r2SCAN predicts that a NH₂-treated Si dangling bond (N3 back-bonded) near the Si₃N₄/GaN interface on the polar faces (5.1 Å into the amorphous Si3N4 from interface 2, the N face, (000-1), of GaN against Si3N4) (remark: one site in one model; shallow levels aren't counted; a lower structure may be missing) has a stable charge across the gap of GaN of 0.00 e.